First-principles data

According to r²SCAN, H incorporated on the P sublattice in tetragonal ordered In$_{0.5}$Al$_{0.5}$P in P-4m2 has an unpaired-electron count n$_{unp}$ at a net charge of +2 of 0.0, an unpaired-electron count n$_{unp}$ at a net charge of 0 of 0.0, an unpaired-electron count n$_{unp}$ at a net charge of -1 of 1, an unpaired-electron count n$_{unp}$ at a net charge of -2 of 0.0 and a m$_{loc}$(H), q = -1, PAW-sphere projection of -0.01 μB.
According to r²SCAN, the Ga-Nb pair (Ga$_{Zr}$–Nb$_{Zr}$) in monoclinic zirconium dioxide in P2$_{1}$/c (net charge 0 e) (remark: such values missed their lab check) has an oxygen 1s initial-state core-level shift (CLS) in binding energy with respect to the pristine crystal, for the one atom with the lower value among 2 inequivalent types 3.0 Å from the center of the defect of -0.11 eV, an initial-state O 1s core-level binding energy shift relative to the pristine crystal for an atom 3.0 Å from the defect center (higher value of 2 inequivalent site types at that distance) of 0.36 eV, an oxygen 1s initial-state core-level shift (CLS) in binding energy with respect to the pristine crystal, for the one atom with the lower value among 2 inequivalent types 3.2 Å from the center of the defect of -0.15 eV, an initial-state O 1s core-level binding energy shift relative to the pristine crystal for an atom 3.2 Å from the defect center (higher value of 2 inequivalent site types at that distance) of 0.13 eV, an oxygen 1s initial-state core-level shift (CLS) in binding energy with respect to the pristine crystal, for the one atom with the lower value among 2 inequivalent types 3.8 Å from the center of the defect of -0.17 eV and an initial-state O 1s core-level binding energy shift relative to the pristine crystal for an atom 3.8 Å from the defect center (higher value of 2 inequivalent site types at that distance) of 0.23 eV.
According to HSE06 ΔSCF on r2SCAN geometries, a Ga atom (with a share of the trapped electrons; neighbours O at 1.85, 1.89 and 1.92 Å; nearest metal Zn at 2.47 Å; 4.17 Å from the defect) at interstitial H (charge -1; as a hydroxyl; nearest metals Zn at 2.4 Å, Ga at 2.4 Å, Zn at 2.5 Å, Zn at 2.7 Å and Zn at 2.7 Å) in amorphous gallium-zinc oxide (1:5 Ga:Zn) (remark: not checked against measurements; a learned potential made the glass; metals trap two of the electrons, and in HSE06 such forms are almost never as stable as charge +1; includes a lasting rearrangement of the glass; without the cell's charged background, about 0.2 eV higher per unit of positive charge) has a Ga 2p BE shift vs. mean Ga BE of the defect-free film of -0.83 eV.
According to r2SCAN+rVV10, a single Co adatom on Sb-substituted Cu(111) (Sb in 1/4 of the top layer) (remark: this method missed its lab check on metal adatoms; the added element's arrangement is assumed) has an adatom binding energy relative to the free atom (negative = bound) of -2.906 eV.
At the r²SCAN level, cubic STO(110) surface in Pm-3m (cubic perovskite structure, 16.6 Å slab, relaxed in the 1×1 cell, a cut that shares one atomic plane's atoms between the two sides, with O outermost on both sides, for the Ti atom 1.04 Å below the outermost atom) (remark: in r2SCAN the structure is unstable, or nearly so, even before it's strained; may depend on the slab's thickness) shows an outward relaxation relative to the bulk-terminated position of 0.01 Å, a lateral atomic relaxation from the bulk-truncated position of 0.22 Å, a QTAIM atomic charge of 2.20 e and a minimum Ti-O distance of 1.74 Å.
At the HSE06 on r2SCAN+rVV10 geometries level, (Li, Al) co-doped layered hexagonal ZnO with 4.17% Li and 4.17% Al on the cation sites, layers held flat (unstressed, disorder represented by a single Zn$_{44}$Li$_{2}$Al$_{2}$O$_{48}$ quasirandom cell) (remark: this method missed its lab check) shows a calculated band gap E$_{g}$ (counting any defect levels) of 2.69 eV.
At the DD-PBE0 on HSE06 geometries level, the Si-N pair (Si$_{Ga}$–N$_{i}$) in hexagonal gallium nitride (charge +1, spin 1/2, about Cs symmetry, nucleus: Ga with 4 N at 1.91 to 1.94 Å, 2.6 Å from the atom with the most spin) shows a ⁶⁹Ga quadrupole coupling constant of 33.5 MHz and a spin-up minus spin-down electron count in the atom's Voronoi cell of 0.024 electrons.
At the HSE06 ΔSCF on r2SCAN geometries level, the N-Sr pair (N$_{O}$–Sr$_{Hf}$) in ordered Hf$_{0.5}$Zr$_{0.5}$O$_{2}$ in Pc (polar orthorhombic phase, Hf and Zr in alternate (001) planes, charge +1, on the O site with 2 Hf at 2.04 to 2.13 Å and 1 Zr at 2.17 Å, atom: N with 2 O at 1.46 to 1.47 Å, 1 Zr at 2.20 Å, 1 Sr at 2.41 Å and 1 Hf at 2.54 Å, part of the defect) (remark: such values missed their lab check) shows a N 1s core-level binding energy shift relative to substitutional N on the O site in charge state -1 of 5.88 eV.
At the r2SCAN with half a core hole level, an O atom (neighbours Ga at 1.80 Å (which has 3 O), Ga at 1.95 Å (5 O), Zn at 1.95 Å (4 O); 2.7 Å from the defect) at an O vacancy (charge +2; the missing O was bonded to 1 In, 1 Ga and 1 Zn; nearest metals Ga at 2.4 Å, Zn at 2.6 Å, In at 2.6 Å, Ga at 2.8 Å and Ga at 2.9 Å) in a-In–Ga–Zn–O with cation ratio In:Ga:Zn = 1:4:1 (remark: such values missed their lab check; a learned potential made the glass) shows a defect-induced shift of the same atom's O K-edge onset of -1.10 eV and a change in oxygen K-edge X-ray absorption centroid energy from that of the same atom without the defect of -0.22 eV.
According to PBEsol ΔSCF on r2SCAN+rVV10 geometries, a Si atom (bonded to 3 Cl and Si) of intact adsorbed Si2Cl6 on clean monoclinic HfO$_{2}$(-111) slab (θ = 0.76 nm⁻²) (remark: not checked against measurements; at best metastable, as a reacted form is lower) has a chemical shift ΔE$_{b}$ of the silicon 2p3/2 binding energy relative to silicon bonded to 3 chlorine atoms and to silicon in Si$_{2}$Cl$_{6}$ vapour of -1.58 eV.
According to binary-encounter-Bethe (BEB) theory on G0W0 levels//ωB97X-D3(BJ), gaseous GaH3 (name: gallium trihydride) (remark: this method missed its lab check) has a σ$_{max}$ (total electron-impact ionization) of 4.57 Å².
According to harmonic transition-state theory on rev-vdW-DF2, the reaction Al(CH3)3* → Al(CH3)2* + CH3* on Mo(110) precovered with 8.0 Cl per nm² (1.12 nm² cell) (remark: this method missed its lab check on clean surfaces' barriers; the saddle has no imaginary mode on a rigid slab; the layer rearranges into a higher form than its reference, and a lower one may exist; may be too fast, as any rise to the separated fragments isn't counted) has a log₁₀ of the forward rate constant k$_{f}$ (s⁻¹) at 200 °C of -0.5, a log₁₀ of the forward rate constant k$_{f}$ (s⁻¹) at 300 °C of 1.1, a log₁₀ of the forward rate constant k$_{f}$ (s⁻¹) at 400 °C of 2.2 and a decadic logarithm of the reactive sticking coefficient at 300 °C in the absence of blocking by the layer of -11.3.
According to RPBE//r2SCAN+rVV10, the etch step (*O)SiF3 + HF(g) + NH3(g) → *OH + NH3(g) + SiF4(g) (HF breaking the last Si-O back bond, with NH3 as the proton's relay; once the site has reacted with 1 HF) on OH-covered amorphous SiO$_{2}$ (4.1 nm⁻²) (four-coordinate silicon site, initial bond distances 1.56, 1.57 and 1.57 Å to fluorine and 1.59 Å to oxygen, 1.45 nm² cell) (remark: not checked against measurements; a proton is already shared or passed in the adsorbed state; one patch of a glass that a learned potential made; one site of one small amorphous model; the surface is metastable, as it has a lower form) has a joint adsorption energy of both molecules prior to reaction, with negative values for bound states of -1.05 eV.
According to PBEsol ΔSCF on r2SCAN+rVV10 geometries, a surface Al atom (bonded to 8 Al, and to C of the adsorbate; 0.2 Å above the adsorbate-free surface's top heavy atom; one of 2 alike) beside the adsorbed product of the step Me* → CH2* + H* (earlier: Me is adsorbed alone) on pristine Al(111) (θ = 0.91 nm⁻²) (remark: its lab check passed, but had no case like this; the product may have lower forms) has an Al 2p3/2 core-level binding energy (CLBE, Fermi-level reference, aligned to one measured peak) of 72.70 eV and an E$_{B}$(Al 2p3/2) − E$_{B}$(substrate Al 2p3/2) of 0.05 eV.
At the r2SCAN with half a core hole level, an O atom (neighbours Zn at 1.89 Å (which has 4 O), Zn at 1.92 Å (4 O), Zn at 1.96 Å (4 O), Zn at 2.04 Å (5 O); 3.36 Å from the defect) at an O vacancy (charge +2; the missing O was bonded to 4 Zn; nearest metals Zn at 1.7 Å, Zn at 2.1 Å, Zn at 2.9 Å, Zn at 2.9 Å and Zn at 3.0 Å) in amorphous indium-zinc oxide (1:5 In:Zn) (remark: such values missed their lab check; a learned potential made the glass) shows a defect-induced shift of the same atom's O K-edge onset of -0.35 eV and a change in oxygen K-edge X-ray absorption centroid energy from that of the same atom without the defect of 0.32 eV.
According to rev-vdW-DF2, CH$_{3}$CH$_{2}$I on the (111) surface of rhodium precovered with 6.0 chlorine atoms per nm² (1.01 nm² surface supercell) (remark: this method missed its lab check on clean surfaces) has a binding energy to the surface (negative if bound) of -1.02 eV and an adsorption energy relative to that on the clean surface (positive = destabilized) of 0.31 eV.
According to PBEsol with a finer k-mesh on r2SCAN+rVV10 geometries, a short-circuited TiN(111)/HfO$_{2}$(001)/TiN(111) capacitor with a polar Pca2_1 film and Ti-terminated electrodes (thickness: 10 cation planes, electrodes: TiN (B1) strained to the film, model: abrupt single-domain, P reference: cubic fluorite) (remark: the same calculation in r2SCAN+rVV10 missed its lab check; includes any change in the interface's bonding) has a Φ$_{n}$(P away from electrode) − Φ$_{n}$(P toward electrode) of -0.08 eV.
According to HSE06-D3(BJ)//r2SCAN+rVV10, the etch step HF(g) → F (on 1 Zn) + H (on 1 S), with the surface's Zn-S parted (HF splitting its H-F bond, starting over Zn and S) on bare ZnS(110) of the F4̄3m zinc-blende polymorph (surface unit cell of 1.22 nm²) (remark: not checked against measurements; the product is barely a minimum) has a barrier height for the reverse reaction of 0.01 eV.
According to RPBE//r2SCAN+rVV10, initially bare Ta(110), after adsorbing 4.3 Cl per nm² (0.92 nm² cell) (remark: r2SCAN+rVV10 missed its lab check on level shifts) has a WF of 4.09 eV and a ΔWF vs. unmodified surface of -0.54 eV.
According to r2SCAN on r2SCAN+rVV10 geometries, a C atom (in C12H31MoN4; bonded to 3 H and N; C-N 1.47 Å) of reacted Mo(NtBu)2(NMe2)2 (turned into C12H31MoN4 (with H from the slab, on O)) on a-Al$_{2}$O$_{3}$ with OH coverage of 7.2 nm⁻² (θ = 0.45 nm⁻²) (remark: one small patch, and a learned potential made the glass; the surface is metastable, as it has a lower form; other products may be lower) has a ground-state QTAIM charge of C of 0.30 e, a final-state partial charge on C from Bader analysis, including the charge of the core hole of -0.80 e and a Bader electrons gained by the adsorbate upon core-hole creation (overestimates the charge transfer) of 0.07.
According to rev-vdW-DF2, an ordered monolayer of the sulfonic acid C6H6O3S (R-SO3H → RSO3* + ½ H2, R = phenyl) on bare Ir(111) (3.93 molecules per nm², 2 per cell) (remark: not checked against measurements; a thicker slab probably binds a little more strongly) has a reaction energy per molecule relative to the uncoated surface and gas-phase molecules (negative = favorable) of -1.17 eV and an energy change per unit area on reaction of the gas with the uncoated surface (negative if energy is released) of -4.6 eV/nm².
At the HSE06 on r2SCAN geometries level, an O atom (bonded to 3 In and 1 Zn; 3.60 Å from the defect) at an O vacancy (charge 0; the missing O was bonded to 2 Ga and 1 Zn; nearest metals Ga at 1.5 Å, Ga at 1.7 Å, Zn at 2.1 Å, Ga at 3.2 Å and In at 3.5 Å) in amorphous In-Ga-Zn oxide (In:Ga:Zn = 10:1:1) (remark: such values missed their lab check; a learned potential made the glass; it may ionize in a larger cell) shows a ¹⁷O NMR quadrupolar coupling parameter C_Q of -1.49 MHz.
According to rev-vdW-DF2 on r2SCAN+rVV10 geometries, the reaction Ge-Se + HCl → Ge-Cl + H-Se of one molecule with one Ge-Se bond in glassy GeSe$_{2}$ (local geometry of one site selected for a low transition state: Ge–Se 2.5 Å, Ge–Se–Ge 93°, 3 Se nearest neighbours at the attacked Ge, 2 Ge at the leaving Se) (remark: barely checked against measurements; a learned potential made the glass; probably about 0.2 eV too low, to judge by coupled cluster on molecules) has a reaction barrier measured from the free molecule and the empty glass of 0.14 eV and a transition-state energy above the molecule's lowest state beside the bond of 0.57 eV.
According to r2SCAN+rVV10, polar orthorhombic (Pca21) Hf$_{0.25}$Zr$_{0.75}$O$_{2}$ with Ca on 6.25% of the cation sites and compensating vacancies on 3.12% of the O sites (0 GPa, one Zr$_{23}$Hf$_{7}$Ca$_{2}$O$_{62}$ quasirandom supercell, lowest of the unconstrained ferroelectric switching paths found, 32 formula units) has a cell volume per cation at the saddle point of 33.71 Å3 and a calculated band gap E$_{g}$ (at the transition state) of 3.91 eV.